Computed values

[r2SCAN+U] CoMoO3(SeO3)·H2O (P-1): n(Co 3d) per atom summed over filled states = 7.1, Co 3d-band center vs. VBM (occupied states) = -2.22 eV, n(Mo 4d) per atom summed over filled states = 3.3, Mo 4d-band center vs. VBM (occupied states) = -4.67 eV, n(H 1s) per atom summed over filled states = 0.4, H 1s-band center vs. VBM (occupied states) = -7.50 eV
[r2SCAN meta-GGA] SrZnOS (P212121): n(Zn 3d) per atom summed over filled states = 9.9, Zn 3d-band center vs. VBM (occupied states) = -5.47 eV, n(O 2p) per atom summed over filled states = 5.4, O 2p-band center vs. VBM (occupied states) = -2.16 eV, n(S 3p) per atom summed over filled states = 5.3, S 3p-band center vs. VBM (occupied states) = -1.52 eV
[r2SCAN+rVV10] Sn2(BF4)F3 (Pnma): n(F 2p) per atom summed over filled states = 5.6, F 2p-band center vs. VBM (occupied states) = -4.11 eV
[r2SCAN meta-GGA] YMnNi4 (F-43m): n(Y 4d) per atom summed over filled states = 2.6, EF-referenced center of mass of the occupied Y 4d partial DOS = -2.72 eV, n(Mn 3d) per atom summed over filled states = 5.5, EF-referenced center of mass of the occupied Mn 3d partial DOS = -3.29 eV, n(Ni 3d) per atom summed over filled states = 8.9, EF-referenced center of mass of the occupied Ni 3d partial DOS = -1.94 eV